* transfer of CH2CHCH2 from adsorbed Al(CH2CHCH2) to the Al/Rh-terminated RhAl(110) surface, leaving Al*: harmonic transition-state theory on r²SCAN+rVV10//rev-vdW-DF2 (remark: the same calculation in rev-vdW-DF2 missed its lab check on barriers) log10 k_fwd (s⁻¹) at 200 °C 4.6, log10 k_fwd (s⁻¹) at 300 °C 5.7, log10 k_fwd (s⁻¹) at 400 °C 6.5, lg(k_rev/s⁻¹) at 300 °C, site-normalised, unit coverages 6.7
* surface reaction HCOOH_ads → HCO_ads + OH_ads on Mo(110) with an O precoverage of 10.7 × 10¹⁴ atoms/cm², A = 1.12 nm²: harmonic transition-state theory on rev-vdW-DF2 (remark: this method missed its lab check on clean surfaces' barriers; the layer rearranges into a lower form than its reference; the layer has a lower arrangement that the search missed; the barrier may be far too high, as the path may not begin at the reactant's lowest pose; counts from the reactant's rearranged layer; the top may be too high, as its layer is in a higher form than the reactant's) log10 k_fwd (s⁻¹) at 200 °C 4.1, log10 k_fwd (s⁻¹) at 300 °C 5.5, log10 k_fwd (s⁻¹) at 400 °C 6.6